formula, space group, system, functional, surface energy σ [J/m2]
(100)-oriented CaMgGa3 surface, I-4m2, t_film = 4.2 Å, DFT (r2SCAN), 0.9